With r²SCAN+rVV10, we obtain for Mg2CdZn3O6 (space group R3) an energy of mixing from MgZnO2 and CdZnO2 in the P3m1 structure of -6.417 meV/atom.